Simulation summary

Ba4LaS5 (space group I4/m) was studied in r2SCAN+rVV10, where its electronic density of states at the Fermi level N(E$_{F}$) equals 0.26 per eV per atom.
Within r2SCAN+rVV10, C$_{6}$H$_{12}$CuN$_{2}$O$_{4}$ (space group P2$_{1}$/c) is found to have an average electron effective mass of 34.00 m0.
Within HSE06, Cs4NaPu3Br12 (space group Im-3m) is found to have a theoretical single-spin-channel band gap of 5.44 eV.
Within r2SCAN+U, K$_{4}$AcPu$_{3}$O$_{12}$ (space group C2/m) is found to have an energy above the convex hull of 50 meV/atom and a mass density of 6.63 g/cm³.
Within r2SCAN, Sr2Pt3Zn (space group P63/mmc) is found to have a ħω_p (intraband, unscreened) of 3.61 eV, a lowest plasmon excitation energy of 11.71 eV, a plasmonic FOM (−Re ε/Im ε) at 633 nm of 0.01, a solar absorptance of an opaque sample of 44 %, a luminous transmittance of a 10 nm thick film of 31 % and a hyperbolic window width of 0.00 eV.
RhPtIn$_{4}$ (space group P4/mmm) was studied in r2SCAN, where its ⟨V$_{Bader}$⟩(Rh) equals 22.3 Å^3, its ⟨V$_{Bader}$⟩(Pt) equals 25.6 Å^3 and its ⟨V$_{Bader}$⟩(In) equals 20.2 Å^3.
Within r2SCAN, MnFe$_{2}$NiN (space group P4/mmm) is found to have an imaginary part of the interband dielectric function at 0.5 eV of 39, an imaginary part of the interband dielectric function at 0.75 eV of 30, an imaginary part of the interband dielectric function at 1 eV of 27, an imaginary part of the interband dielectric function at 1.25 eV of 23, an imaginary part of the interband dielectric function at 1.5 eV of 18 and an imaginary part of the interband dielectric function at 2 eV of 14.
CsEuFeO$_{3}$ (space group Cmcm) was studied in r2SCAN+U, where its principal EFG component V$_{zz}$ at the Cs site equals -6.38 ×10²¹ V/m², its η$_{Q}$(Cs) equals 0.57, its absolute value of eQV_zz/h at the cesium nucleus equals 0.529 MHz, its Cs NQR frequency ν$_{NQR}$ (highest line) equals 0.109 MHz, its principal EFG component V$_{zz}$ at the Fe site equals -12.2 ×10²¹ V/m² and its η$_{Q}$(Fe) equals 0.00.
Within r2SCAN, FePtAl (space group Cmcm) is found to have a Fe 3d projected DOS at the Fermi level (states/eV per Fe atom) of 0.58, a Pt 5d projected DOS at the Fermi level (states/eV per Pt atom) of 0.17 and an Al 3p projected DOS at the Fermi level (states/eV per Al atom) of 0.19.
RaLuF$_{5}$ (space group C2/c) was studied in r2SCAN, where its theoretical energy gap equals 7.3 eV.
Within r2SCAN, MoCuAl2 (space group Cmmm) is found to have a CIE L* of 78, a CIE 1976 a* coordinate of -2, a CIE 1976 b* coordinate of 2 and a C* (CIELAB color) of 3.
Within r2SCAN, SrAl$_{2}$Ge$_{2}$ (space group P$\bar{3}$m1) is found to have a principal EFG component V$_{zz}$ at the Sr site of -1.20 ×10²¹ V/m², a η$_{Q}$(Sr) of 0.00, an absolute value of eQV_zz/h at the strontium nucleus of 8.82 MHz, a Sr NQR frequency ν$_{NQR}$ (highest line) of 1.47 MHz, a principal EFG component V$_{zz}$ at the Al site of 0.16 ×10²¹ V/m² and a η$_{Q}$(Al) of 0.00.
Within r2SCAN, MnRh$_{4}$Ge$_{2}$ (space group R$\bar{3}$m) is found to have a log-log slope of magnetic moment versus volume of 0.43 and a bulk modulus of elasticity of 199 GPa.
C$_{4}$H$_{4}$BrN$_{2}$NaO$_{3}$ (space group C2/c) was studied in r2SCAN+rVV10, where its effective mass of holes at an angle of 2° to [101] equals 7.2 m0 and its hole eff. mass (b direction) equals 21 m0.
Within r2SCAN, Sr$_{2}$InSn (space group P2$_{1}$/m) is found to have a ⟨V$_{Bader}$⟩(Sr) of 23.2 Å^3, a ⟨V$_{Bader}$⟩(In) of 46.1 Å^3 and a ⟨V$_{Bader}$⟩(Sn) of 49.9 Å^3.
Within r2SCAN, CoNi$_{4}$Ga$_{5}$ (space group P4/mmm) is found to have a Re ε$_{r}$ at 633 nm wavelength of 0.51 and an absorptive part ε$_{2}$ of the complex permittivity for 633 nm light of 9.9.
Within r2SCAN+rVV10, K$_{3}$LaPu$_{2}$S$_{6}$ (space group C2/m) is found to have a Pu–S nearest-neighbor distance of 2.82 angstrom, a La–S nearest-neighbor distance of 2.89 angstrom and a K–S nearest-neighbor distance of 3.17 angstrom.
BaAu$_{3}$In$_{4}$ (space group P4/mmm) was studied in r2SCAN, where its bulk modulus K equals 65 GPa.
Rb$_{4}$Y$_{3}$PuTe$_{8}$ (space group R$\bar{3}$m) was studied in r2SCAN+rVV10, where its energy separation to the next valence band of the same spin equals 0.04 eV.
CePb₂K₃Se₆ (space group C2/m) was studied in r2SCAN+rVV10, where its 4f orbital population per Ce atom (occupied states) equals 1.0, its E$_{F}$-referenced center of mass of the occupied Ce 4f partial DOS equals -0.83 eV, its 4p orbital population per Se atom (occupied states) equals 4.7 and its E$_{F}$-referenced center of mass of the occupied Se 4p partial DOS equals -1.56 eV.
Within r2SCAN, BaIn3 (space group Cmcm) is found to have a volume-normalized absorption cross section of a small nanosphere in water (400–700 nm) of 12 μm²/μm³ and a volume-normalized absorption cross section of a small nanosphere in water (700–1350 nm) of 4.5 μm²/μm³.
Within r2SCAN+rVV10, CsInNbCl$_{6}$ (space group C2/c) is found to have a saturation magnetisation μ_0M_s of 0.041 T.
Within r2SCAN+U, CaNi$_{2}$(PO$_{4}$)$_{2}$ (space group R$\bar{3}$) is found to have a density-of-states mass of conduction electrons of 39 m0, an effective conduction band density of states (300 K) of 6e+21 cm^-3, an energy difference from the first conduction band to the next with the same spin of 0.00 eV, a hole effective mass m$_{p}$* of 8.2 m0, a hole DOS mass m$_{dh}$ of 23 m0 and an effective DOS N$_{v}$ (T = 300 K) of 2.7e+21 cm^-3.
Ti$_{3}$ZnGa$_{2}$ (space group P4/mmm) was studied in r2SCAN, where its 3d orbital population per Ti atom (occupied states) equals 3.0, its E$_{F}$-referenced center of mass of the occupied Ti 3d partial DOS equals -1.66 eV, its 3d orbital population per Zn atom (occupied states) equals 9.9, its E$_{F}$-referenced center of mass of the occupied Zn 3d partial DOS equals -7.28 eV, its 4s orbital population per Ga atom (occupied states) equals 1.1 and its E$_{F}$-referenced center of mass of the occupied Ga 4s partial DOS equals -7.05 eV.
MgRh$_{2}$Ga$_{3}$ (space group Cmmm) was studied in r2SCAN, where its average QTAIM charge of Mg equals 1.51 e, its average QTAIM charge of Rh equals -1.31 e and its average QTAIM charge of Ga equals 0.37 e.
Within r2SCAN, Hf4IrSi (space group P4/mcc) is found to have a Drude plasma energy ħΩ_p of 2.55 eV, a r.m.s. Fermi speed of 2.04 ×10⁵ m/s, a ρ$_{0}$ × λ of 17.5 ×10⁻¹⁶ Ω m², an ω$_{p}$,min of 2.28 eV, an ω$_{p}$,max of 3.02 eV and a product of bulk resistivity and mean free path (ρ$_{0λ}$) along the optimal axis of 13.7 ×10⁻¹⁶ Ω m².
Within r2SCAN, TiCu4Sn (space group F-43m) is found to have a CIE L* of 84, a CIE 1976 a* coordinate of 2, a CIE 1976 b* coordinate of 3 and a C* (CIELAB color) of 4.
Within r2SCAN+rVV10, KTl$_{2}$CdCl$_{5}$ (space group Immm) is found to have a Cd–Cl nearest-neighbor distance of 2.51 angstrom, a Tl–Cl nearest-neighbor distance of 3.13 angstrom and a K–Cl nearest-neighbor distance of 3.61 angstrom.
SrHfPt (space group P4/nmm) was studied in r2SCAN, where its average QTAIM charge of Sr equals 1.29 e, its average QTAIM charge of Hf equals 1.44 e and its average QTAIM charge of Pt equals -2.72 e.
YCu$_{3}$S$_{3}$ (space group R$\bar{3}$) was studied in r2SCAN, where its slope of E$_{g}$ versus pressure equals -10.6 meV/GPa, its theoretical band gap volume deformation potential equals 0.88 eV, its theoretical direct band gap deformation potential ∂E$_{g}$,dir/∂ln V equals -2.39 eV and its bulk modulus of elasticity equals 83.7 GPa.
Within r2SCAN, Ni3MoTe4 (space group P-43m) is found to have an imaginary part of the interband dielectric function at 0.5 eV of 16, an imaginary part of the interband dielectric function at 0.75 eV of 9.5, an imaginary part of the interband dielectric function at 1 eV of 7.9, an imaginary part of the interband dielectric function at 1.25 eV of 11, an imaginary part of the interband dielectric function at 1.5 eV of 19 and an imaginary part of the interband dielectric function at 2 eV of 19.
CuMnCr2O6 (space group R3) was studied in r2SCAN+U, where its theoretical energy gap equals 0.0 eV.